Simulation summary

At the DFT (PBEsol) level, CsLaS2 in R-3m (+1.6% biaxial strain in the (11-20) plane) shows a static dielectric constant of 14. At the DFT (PBEsol) level, Sr2SiCN4 in C2/m (-2.4% biaxial strain in the (001) plane, other dimensions held) shows a static dielectric constant of 9. Experimentally, SiC (phase not stated) has a static permittivity of 9.72 (single crystal, infrared Lorentz oscillator parameter). At the DFT (PBEsol) level, 2H-SiC in P63mc (started as wurtzite) shows a static dielectric constant of 11. When Ba2YNbO6 (Fm-3m) is measured, the static permittivity is 29 (ceramic, 300 K, at 4.9 GHz). According to DFT (PBEsol), double perovskite Ba2YNbO6 (remark: doubtful) has a static dielectric constant of 81. As measured, SiO2 (amorphous, vitreous silica) has a static permittivity of 3.8 (293 K). At the DFT (PBEsol) level, SiO2 in I41/amd shows a static dielectric constant of 9. According to DFT (PBEsol), ordered Ga0.5Al0.5As in P-4m2 (+1.8% shear strain between [100] and [001]) (remark: doubtful) has a static dielectric constant of 13. According to DFT (PBEsol), Cu3BrI2 in Imm2 (remark: doubtful) has a static dielectric constant of 8. At the DFT (PBEsol) level, SbTlF6 in R-3 shows a static dielectric constant of 6. According to DFT (PBEsol), Be2CuGaTe4 in I-42m has a static dielectric constant of 11. At the GAM level, Cu2AlGaO4 in R-3m shows a static dielectric constant of 10. According to DFT (PBEsol), ScInAl2O6 in P-3m1 has a static dielectric constant of 13. According to DFT (PBEsol), B4P3As in I-42m (-3% uniaxial strain along [001], other dimensions held) (remark: doubtful) has a static dielectric constant of 10. According to DFT (PBEsol), Ba2Pd2TeSeO12 in C2 has a static dielectric constant of 11. At the DFT (PBEsol) level, Cs4Au2PSb in Amm2 (remark: doubtful) shows a static dielectric constant of 14. When ZrO2 (phase not stated) is measured, the static permittivity is 25 (gate dielectric). At the DFT (PBEsol) level, anatase-type ZrO2 in I41/amd shows a static dielectric constant of 16. According to DFT (PBEsol), Pb2Sn3O8 in C2/m has a static dielectric constant of 14. At the DFT (PBEsol) level, Rb2Sn2O3 in R-3m (+2.4% shear strain between [1-100] and [0001]) (remark: doubtful) shows a static dielectric constant of 11. According to DFT (PBEsol), Na4UO5 in I4/m (+2.25% uniaxial strain along [001], other dimensions held) has a static dielectric constant of 13. According to DFT (PBEsol), CuGaCl3Br in P1 has a static dielectric constant of 5. At the DFT (r2SCAN) level, Cs2U2O7 in C2/m (+2.25% biaxial strain in the (001) plane, other dimensions held) shows a static dielectric constant of 16. Experimentally, MgS (rock salt, Fm-3m) has a static permittivity of 11. At the DFT (r2SCAN) level, MgS in P63mc (started as P63mc) shows a static dielectric constant of 6. According to DFT (PBEsol), HfNiSn half-Heusler (remark: doubtful) has a static dielectric constant of 26. According to DFT (PBEsol), BaFBr in P4/nmm (on the lattice of BaFCl) has a static dielectric constant of 8. At the DFT (PBEsol) level, AgF2H in R-3m shows a static dielectric constant of 7. According to DFT (PBEsol), CsBiS2 in R3m has a static dielectric constant of 37. At the DFT (PBEsol) level, Ti2Au2AlIn in P-4m2 (remark: doubtful) shows a static dielectric constant of 31. At the DFT (PBEsol) level, InAlPAs in Pmm2 (at 3 GPa) (remark: doubtful) shows a static dielectric constant of 13. According to DFT (PBEsol), CaLu2O4 in Fd-3m has a static dielectric constant of 14. At the DFT (PBEsol) level, CuAu-type In0.5Ga0.5P (-2.4% biaxial strain in the (001) plane) (remark: doubtful) shows a static dielectric constant of 14. At the DFT (PBEsol) level, AgAuPbO2 in C2/c (remark: doubtful) shows a static dielectric constant of 15. According to DFT (PBEsol), HfPdPb in F-43m (remark: doubtful) has a static dielectric constant of 26. According to DFT (PBEsol), CsAu in Pm-3m (at 4 GPa) (remark: doubtful) has a static dielectric constant of 10.